DFT results

compound & case & theory & remark & energy of the solute at its most stable segregation site minus that on a substitutional site in bulk NiSi$_{2}$ [eV] \\
\hline
substitutional Sb on the Si sublattice at the Σ5 (310)/[001] STGB in fluorite NiSi$_{2}$ & one solute atom per 0.92 nm² & RPBE & not checked against measurements & -1.08 \\